Simulation summary

cubic ScNb (space group Pm-3m, cubic) by DFT (r2SCAN) -> magnetic moment per atom 0.0 μ_B/atom